B3LYP predicts that CaSn2Se3 (space group P-3m1, trigonal) has a calculated band-gap energy of 1.39 eV.

HSE gives Pt5Sn2 (space group P4/mmm, tetragonal) a calculated band-gap energy of 0.00 eV.

MS-B86bl gives BaNdV2O5 (space group P4/mmm, tetragonal) (in the unit cell of BaNdMn2O5) a calculated band-gap energy of 0.00 eV.

rVV10 gives C22H14N2 (space group P2_1/c, monoclinic) a calculated band-gap energy of 2.04 eV.